| crystal | symmetry | method | result |
|---|---|---|---|
| Ti9S2 (titanium sulfide) | I41/amd, #141 | r²SCAN | average QTAIM atomic volume of Ti 15.3 Å^3; average QTAIM atomic volume of S 19.7 Å^3 |
| ordered SnTe0.75Se0.25 | P2/c, #13 | r2SCAN+rVV10 | dNN(Sn–Se) 3.02 Å; dNN(Sn–Te) 3.11 Å |